Simulation summary

Within PBE+D3(BJ), trigonal HfSSe [P3m1] (uniaxially strained by -1.5% along [0001]) is found to have an elastic strain energy of 0.862 meV/atom and a σ (uniaxial, tension positive) of -0.741 GPa.
Within HSE06 hybrid DFT, tetragonal CuBr [P4/nmm] (lattice fixed to that of CuI) is found to have a calculated lowest direct band-gap energy E$_{dir}$ of 1.751 eV. In the lab, unstrained CuBr (zincblende, F-43m) shows a band gap of 2.98 eV.
tetragonal Mn$_{2}$PtNi$_{5}$ [P4/mmm] (uniaxially strained by -2% along [100]) was studied in DFT (PBEsol), where its calculated bandgap equals 0.00 eV.
3R-MoSSe [R3m] (-3% biaxial strain in the (0001) plane) was studied in optB88-vdW, where its elastic strain energy equals 27.15 meV/atom and its average in-plane stress (tensile positive) equals -7.614 GPa.